| formula | space group | functional | E − E(C2/c) [meV atom⁻¹] |
|---|---|---|---|
| tetragonal silica (SiO2) | I41/amd, #141 | PBE | 202.1 |